When YMoN3(110) [P2_1/m] (d_slab = 6.0 Å) is calculated with HSE06, the calculated electronic band gap is 2.65 eV.
We ran HSE06 on CoPt2Ni(11-20) [R-3m] (d_slab = 12.0 Å) and found that its work function φ is 4.62 eV.
When ScCr5 [C2/m] is calculated with PBEsol, the mean atomic volume is 12.4 Å^3/atom.
When Zr2CuGe4(001) [Cmcm] (d_slab = 7.5 Å) is calculated with r2SCAN, the work function φ is 4.26 eV.
When a Zr-on-Ti substitution (13-fold site) in Ti4MnAu3 [P4/mmm] (Zr doping level: 6.25%) is calculated with r2SCAN+rVV10, the density of states N(E) averaged over approximately E_F ± 0.4 eV is 0.717 states/eV per atom, the spin polarization near the Fermi level is 11.71 % and the maximum local spin moment is 0.922 μB.
We ran HSE06 on the neutral B self-interstitial in Sc2Rh6B [Fm-3m] (supercell of 36 atoms) and found that its density of states N(E) averaged over approximately E_F ± 0.4 eV is 0.505 states/eV per atom.
When Sr substituting for Cd in zinc-blende CdSe [F-43m] (1 in 16) is calculated with HSE06, the calculated largest energy gap near the Fermi level is 1.590 eV and the calculated HOMO-LUMO gap is 1.590 eV. When undoped CdSe (zincblende, F-43m) is measured, the band gap is 1.67 eV.
We ran PET-OMat-S+D3(BJ) (machine-learned potential) on Na2ScSbSe3S [Pm] and found that its Voigt–Reuss–Hill shear modulus is 29.11 GPa, its Hill Young's modulus E_H is 72.11 GPa, its highest Gamma-point phonon wavenumber of the calculated cell is 275.1 cm-1, its enthalpy of mixing ΔH_mix from the P2/m end members Na2ScSbSe4 and Na2ScSbS4 is 3.763 meV per atom, its Poisson's ratio from the Hill-averaged bulk and shear moduli is 0.239 and its longitudinal wave velocity of the polycrystalline aggregate is 4.412 km s⁻¹.
We ran PBEsol on IrPt2Sn4(10-11) [R-3m] (d_slab = 10.9 Å) and found that its surface energy σ is 0.99 J/m^2.
When CrAu8(110) [I4/mmm] (d_slab = 12.2 Å) is calculated with r2SCAN+rVV10, the work function φ is 5.03 eV.
We ran r2SCAN+D3(BJ)-ATM on Cu2ZnI4(101) [I-42m] (d_slab = 5.3 Å) and found that its VBM depth below vacuum is 5.45 eV.
When Pt2AgGa2(100) [P4/mbm] (d_slab = 7.4 Å) is calculated with r2SCAN+SOC, the density of states N(E) averaged over approximately E_F ± 0.2 eV is 0.324 states/eV per atom.